Simulation summary

Compound, Space group, System, Theory, Remark, Result
bare m-ZrO₂(001) + 5.6 HCl(ads)/nm² in a rearranged geometry, -, "removal of one surface atom as H2O(g), periodic surface cell, 1.07 nm² in area", r2SCAN+rVV10, "not checked against measurements; a rebuilt layer, which a real surface needn't reach; an upper bound", "E_rem, lowest value among the sites found, any ligands sourced from the surface 1.66 eV"
amorphous Ga-Zn oxide (Ga:Zn = 2:1), -, "O atom (neighbours Ga at 1.76 Å (which has 4 O), Ga at 1.77 Å (4 O); 3.58 Å from the defect) at an O vacancy (charge +2; the missing O was bonded to 3 Ga and 1 Zn; nearest metals Ga at 2.4 Å, Ga at 2.4 Å, Ga at 2.5 Å, Zn at 2.7 Å and Zn at 3.0 Å), 1 eV broadening, energy scale calibrated to ZnO's measured peak", r2SCAN with half a core hole, not checked against measurements; a learned potential made the glass; includes a lasting rearrangement of the glass, "O K-edge XANES peak height (absolute cross section, peak 1 of 3) 0.87 Mb; peak absorption cross section at the oxygen K edge (2nd peak out of 3) 1.10 Mb; O K-edge XAS peak height (absolute cross section, 3rd of 3 peaks) 0.53 Mb"
AlP, F-43m, "Si on P's site at the Al core of the 30° Shockley partial, Burgers vector 1/6⟨112⟩, line along ⟨110⟩, glide plane (111), core structure: glide set, with its core atoms paired along the line, one defect per 15.5 Å of line", HSE06 on r2SCAN geometries, not checked against measurements, "stable q (core site, EF 55% of the way from VBM to CBM) 1 e; ground-state charge of the defect in bulk material away from the dislocation, Fermi level 55% of the gap above the valence band edge -1 e; charge transition level ε(+1/0) in the bulk, relative to the VBM 0.20 eV; charge transition level ε(0/-1) in the bulk, relative to the VBM 0.69 eV"
amorphous InGaZnO4 (cooled at 270 K/ps), -, "O atom (neighbours Ga at 1.85 Å (which has 4 O), Ga at 1.85 Å (4 O), In at 2.26 Å (5 O); 2.37 Å from the defect) at an O vacancy (charge +2; the missing O was bonded to 2 Ga and 1 Zn; nearest metals Ga at 2.1 Å, Ga at 2.7 Å, Zn at 2.7 Å, Ga at 3.4 Å and Zn at 3.9 Å)", r2SCAN with half a core hole, such values missed their lab check; a learned potential made the glass, chemical shift of the O K absorption edge onset vs. the same atom with the defect absent 0.20 eV; O K-edge NEXAFS centroid shift referenced to the same atom without the defect 0.19 eV